NbVO4 (space group Pmn21, No. 31), 2/2 SL by PBE -> average DOS within approximately ±0.4 eV of the Fermi level 0.451 states/eV per atom, DOS spin polarization near EF 65.23 %, largest atomic spin magnetic moment 1.410 Bohr magnetons